With DFT (PBEsol), we obtain for LaYAl2O6 (Imm2) a computed bandgap energy of 4.1 eV. With AM05, we obtain for wurtzite gallium monophosphide (P6₃mc) (-1.5% biaxial strain in the (0001) plane) a directional harmonic mean hole mass ⟨1/mh*⟩⁻¹ of 0.253 m₀. When unstrained GaP (F-43m) is measured, the hole mass is 0.67 m_e (300 K). Calculations on ordered Al₀.₅Ga₀.₅P (P4̄m2) (P-4m2 order with 22% unlike pairs) with DFT (PBE) yield a V/N of 21 Å³/atom. With MACE-MPA-0 (machine-learned potential), we obtain for CrHfN₂ (P3̄m1) a compression modulus of 146 GPa. Calculations on Sn3GeSe8 (P2/m) with PBE+D3(BJ) yield a computed bandgap energy of 0.0 eV. With DFT (PBE), we obtain for Ag₂Mg (Cmcm) a density of states N(E) averaged over approximately EF ± 0.4 eV of 0.313 states/eV per atom. With r2SCAN meta-GGA, we obtain for CrLiCs₂F₆ (P3̄m1) a highest spin magnetic moment among all atomic sites of 2.860 μB. With DFT (PBEsol), we obtain for an isolated sheet of ordered ReS₀.₅Se₁.₅ a unit cell dimension a of 3.080 Å, a b-axis lattice constant of 5.828 Å, an average nearest-neighbour interatomic distance of 2.439 Å and a distance between the outermost atomic planes of 3.549 Å. With MS2, we obtain for TiSiO₄ (titanium orthosilicate) (P2/c) (at 8 GPa) (remark: doubtful) an effective mass of electrons of 2.31 m₀. Calculations on ordered Mg₀.₃₇₅Zn₀.₆₂₅O (Pm) with DFT (PBE) (remark: doubtful: the differences between the cells may be largely numerical noise or rounding) yield an effective mass of electrons of 0.24 m₀. With PET-MAD-S 1.6 (machine-learned potential), we obtain for BiSe₂ (bismuth diselenide) (Pa3̄) (remark: doubtful: it includes the strain energy of another functional's geometry) a structural energy difference relative to the C2/m form of 216.8 meV/atom. Calculations on Zr₂CN (P4/mmm) with r2SCAN meta-GGA yield a V/N of 13 Å³/atom. With MACE-MPA-0+D3(BJ) (machine-learned potential), we obtain for MgZn2O3 (P3m1) a V/N of 12 Å³/atom. Calculations on CoCl2 (C2/m) with rev-vdW-DF2 (remark: not the ground state) yield a mean bond length between the Co site and its 6 nearest neighbours of 2.414 Å. With DFT (PBEsol), we obtain for ordered Ge₀.₁₂₅Si₀.₈₇₅ (Amm2) (+1% biaxial strain in the (100) plane) a maximum distance from Si to its first-shell neighbors of 2.414 Å. With DFT (PBE), we obtain for RuSe₂ (ruthenium diselenide) (Pa3̄) a computed Eg^dir of 0.476 eV.